- amorphous oxide of Ga and Zn in the atomic ratio 5:1, Ga atom (bonded to 4 O; 2.90 Å from the defect) at an O vacancy holding one H (charge -1; as H on metal; the missing O was bonded to 2 Ga and 1 Zn; nearest metals Ga at 1.6 Å, Ga at 1.6 Å, Zn at 2.3 Å, Ga at 2.9 Å and Ga at 3.1 Å): DFT-r2SCAN (remark: not checked against measurements; a learned potential made the glass; metals trap two of the electrons; without the cell's charged background, about 0.2 eV higher per unit of positive charge; with the core hole its sign may differ) ΔEB(Ga 1s, initial state) with respect to the pristine-film Ga average 0.33 eV, initial-state contribution to the Ga 1s binding energy shift, referenced to the same atom with no defect present 0.06 eV
- slab of Si(110) whose top-layer atoms are each capped with one F, etch step F2(g) → F (on the site's neighbour Si) + F (on the site's own Si), with the surface's Si-Si parted (the first reaction of F2 near the Si-Si back bond of (*Si)(*SiF)2SiF), computational cell spanning 1.25 nm² in the surface plane: rev-vdW-DF2//r2SCAN+rVV10 (remark: r2SCAN+rVV10 missed its lab check on barriers; another bond may react more easily) intrinsic activation barrier (referenced to the adsorbed reactants) 0.08 eV, energy of the transition state with respect to the infinitely separated reactants -0.02 eV, reverse barrier 6.46 eV, ΔE‡_overall (maximum of Ej − Ei with state j after state i) 0.08 eV
- the gas-phase dissociative ionization e⁻ + CoCp(CO)(thf) → CoCp(CO)⁺ + THF + 2 e⁻, thf: tetrahydrofuran: ωB97M-V//ωB97X-D3(BJ) (remark: not checked against measurements; a ground state's spin is unsure) thermochemical threshold at 0 K 7.69 eV
- bare α-quartz SiO2(0001), closed by siloxane bridges, reaction H2O → OH* + H* (dissociative adsorption), 1.44 nm² cell: rev-vdW-DF2//r2SCAN+rVV10 (remark: not checked against measurements) ΔE from isolated reactants to the product in its lowest-energy configuration found -0.67 eV
- Mo (Im-3m), randomly placed Nb atoms on Mo sites, 6.0 per 100 lattice sites, atoms at rest, averaged over directions: PBEsol + Kubo-Greenwood (remark: the extrapolation to zero broadening is over 20% unsure) electrical resistivity in the T → 0 limit 1.9 uOhm cm, concentration-normalised residual resistivity of the defects 0.32 μΩ cm per % of sites
- Cu substituting on the Si sublattice at the symmetric Σ9 (221)[1-10] tilt grain boundary in C1 (fluorite) CoSi2, one segregated atom for every 1.27 nm² of boundary: DFT-PBEsol (remark: not checked against measurements) Rice-Wang change in work of separation per solute atom, solute at its most stable site on either fracture surface (negative if embrittling) 0.01 eV
- o-HfO2 (Pca21), Sc_Hf-Ta_Hf, charge -1, spin 1/2, about C1 symmetry, nucleus: Ta with 7 O at 1.98 to 2.33 Å, part of the defect and with the most spin: PBEsol on HSE06 geometries (remark: transition-metal guests' couplings missed their lab check; the electron may be partly the host's own; the orbital term is left out, and may be large; the isotropic part lacks core polarization) tantalum-181 axial hyperfine constant (A∥ − a)/2 -68.9 MHz
- hexagonal La2O3, Cu_La, μi = μi(pure element) for every species: r2SCAN with HSE06 band edges (remark: not checked against measurements) defect formation energy at mid-gap 7.71 eV, stable charge state q at midgap EF -2 e